## the transition state of the gas-phase ligand exchange Hf(CH3O)4 + SiH2Cl2 → Hf(CH3O)3Cl + SiH2ClOCH3, singlet path, step 2 of 2
ωB97X-D3(BJ) results
r_Hf–O (bond cleaved in the reaction): 2.18 Å
Mayer bond order of the Hf–O bond broken in the reaction: 0.43
r_Si–Cl (bond cleaved in the reaction): 2.30 Å
Mayer bond order of the Si–Cl bond broken in the reaction: 0.69
hafnium–chlorine distance for the bond that the reaction forms: 2.58 Å
MBO(Hf–Cl) for the bond formed during the reaction: 0.49

## the transition state of the gas-phase ligand exchange HfH3(CH3O) + AlH3 → HfH4 + AlH2(CH3O), singlet path
ωB97X-D3(BJ) results
Hf···O separation in the bond undergoing cleavage: 1.93 Å
Mayer bond order for the Hf-O bond being cleaved: 0.93
Al···H separation in the bond undergoing cleavage: 2.11 Å
Mayer bond order for the Al-H bond being cleaved: 0.18
Hf-H distance (forming bond): 1.87 Å
forming-bond Hf-H Mayer BO: 0.79